Simulation summary

Compound  Case  Functional  Remark  Barrier to permeation (highest point of the easiest path through the glass, relative to the free gas) [eV]  Barrier to diffusion (highest point of the easiest path through the glass, relative to the lowest site) [eV]
glassy SnO2  one H2O molecule, at one cell's bottleneck, in a ring of 5 Sn and 5 O atoms, centred 0.96 Å from the nearest atom of the undisturbed glass, closest contact H to O 1.33 Å  PBE0-D3(BJ) on r2SCAN+rVV10 geometries  not checked against measurements; a learned potential made the glass; bonds of the glass change; for the intact gas, which may also react with the glass; the barrier is only a lower bound for its path  2.73  3.33